Simulation summary

HfF4/Ru(0001), clean surface (non-dissociative adsorption, θ = 0.99 nm⁻²) was studied in r²SCAN+rVV10 (remark: this method missed its lab check), where its electronic adsorption energy ΔE_ads, exothermic negative equals -1.47 eV.
Within RPBE//rev-vdW-DF2, CH2CNH* on Si-terminated NiSi2(111) (remark: the same calculation in rev-vdW-DF2 missed its lab check) is found to have an adsorbate binding energy (negative = attractive) of -1.14 eV and a ΔE_form with CH4, NH3 and H2 gases as the energy reference of 3.29 eV.
Within rev-vdW-DF2, ZnEt2 adsorbed on θ-TaN(0001), with a full layer of NH in the places of the next N (coverage 1.12 per nm², intact) (remark: not checked against measurements; an idealized termination) is found to have an electronic adsorption energy ΔE_ads, exothermic negative of -0.52 eV.
Within r²SCAN+rVV10 in VASP, W(CO)6 adsorbed on silanol-terminated α-cristobalite SiO2(101), 4.9 single (non-geminal) silanols per nm² (non-dissociative adsorption, θ = 0.61 nm⁻²) (remark: this method missed its lab check) is found to have an electronic adsorption energy ΔE_ads, exothermic negative of -0.58 eV.
Within optB88-vdW//rev-vdW-DF2, AlH(CH3)2/Al-terminated RuAl(100) with an Ru precoverage of 22.3 nm⁻² (supercell area of 1.07 nm²) (remark: the same calculation in rev-vdW-DF2 missed its lab check on clean surfaces; a bond is so stretched that an adsorbate may be little more than its pieces; the program warned about an electronic state; an adsorbed state may be short-lived; it may split as it lands; the layer is metastable) is found to have an adsorbate binding energy (negative = attractive) of -4.04 eV and an adsorption energy relative to that on the clean surface (positive = destabilized) of -2.07 eV.
MoOI2 adsorbed on Mo(110) with an O precoverage of 10.7 nm⁻² (supercell area of 1.12 nm²) was studied in optB88-vdW//rev-vdW-DF2 (remark: the same calculation in rev-vdW-DF2 missed its lab check on clean surfaces; the layer rearranges into a higher form than its reference, and a lower one may exist; an adsorbed state may be short-lived; the layer has a lower arrangement that the search missed), where its adsorbate binding energy (negative = attractive) equals -3.79 eV and its adsorption energy relative to that on the clean surface (positive = destabilized) equals 2.33 eV.
Within optB88-vdW//rev-vdW-DF2, AlHF2/Rh(111) (remark: the same calculation in rev-vdW-DF2 missed its lab check; a bond is so stretched that an adsorbate may be little more than its pieces) is found to have an adsorbate binding energy (negative = attractive) of -2.30 eV and an energy of formation from Al(s), HF(g) and H2(g) of -4.79 eV.
SiCl2 on Si-terminated tetragonal MoSi2(112) was studied in r²SCAN+rVV10//rev-vdW-DF2 (remark: the same calculation in rev-vdW-DF2 missed its lab check), where its adsorbate binding energy (negative = attractive) equals -2.51 eV and its ΔE_form with HCl, SiH4 and H2 gases as the energy reference equals -2.42 eV.
SiMe3F adsorbed on Si(100)-(2×1), with one OH and one H on each dimer, and every OH on the same side of the row (non-dissociative adsorption, θ = 0.85 nm⁻²) was studied in rev-vdW-DF2//r²SCAN+rVV10 (remark: not checked against measurements), where its electronic adsorption energy ΔE_ads, exothermic negative equals -0.41 eV.
Within ωB97M-V//r²SCAN+rVV10, ZnEt2 adsorbed on fluorinated monoclinic HfO2(001), with 7.6 bridging F per nm² (non-dissociative adsorption, θ = 0.95 nm⁻²) (remark: not checked against measurements; one of several forms of this termination; the surface is metastable, as it has a lower form) is found to have an electronic adsorption energy ΔE_ads, exothermic negative of -1.31 eV.
Within ωB97M-V//r²SCAN+rVV10, EtOH adsorbed on amorphous Al2O3 with 7.2 OH per nm² (non-dissociative adsorption, θ = 0.90 nm⁻²) (remark: not checked against measurements; one small patch, and a learned potential made the glass; the surface is metastable, as it has a lower form) is found to have an electronic adsorption energy ΔE_ads, exothermic negative of -1.18 eV.
HfCl4 adsorbed on amorphous Si3N4 with 4.3 NH2 and 4.3 NH per nm² (coverage 0.86 per nm², intact) was studied in CCSD(T)-corrected RPA+rSE//r²SCAN+rVV10 (remark: not checked against measurements; one small patch, and a learned potential made the glass; the surface is metastable, as it has a lower form), where its electronic adsorption energy ΔE_ads, exothermic negative equals -2.04 eV.
HCl on Si0.5Ge0.5(100) whose Si–Ge dimers carry OH on Si and H on Ge, alternating sides along the row (non-dissociative adsorption, θ = 0.82 nm⁻²) was studied in RPBE-D3//r²SCAN+rVV10 (remark: not checked against measurements; one random arrangement of the alloy), where its electronic adsorption energy ΔE_ads, exothermic negative equals -0.43 eV.
Within ωB97M-V//r²SCAN+rVV10, TiBr4 on the hydroxylated (001) facet of anatase-phase TiO2 carrying 4.7 terminal OH groups per nm² (non-dissociative adsorption, θ = 0.78 nm⁻²) (remark: not checked against measurements; the real surface's reconstruction is left out) is found to have an electronic adsorption energy ΔE_ads, exothermic negative of -1.06 eV.
SiH2(NHtBu)2 adsorbed on a free sheet of graphene (non-dissociative adsorption, θ = 0.77 nm⁻²) was studied in RPBE-D3//r²SCAN+rVV10 (remark: not checked against measurements), where its electronic adsorption energy ΔE_ads, exothermic negative equals -0.67 eV.
HF adsorbed on hydroxylated rutile SnO2(110), with 4.7 terminal OH and 4.7 bridging OH per nm² (non-dissociative adsorption, θ = 0.78 nm⁻²) was studied in r²SCAN+rVV10 (remark: not checked against measurements; partly dissociated, with a bond stretched by over 18%; depends on the slab's thickness), where its electronic adsorption energy ΔE_ads, exothermic negative equals -0.75 eV.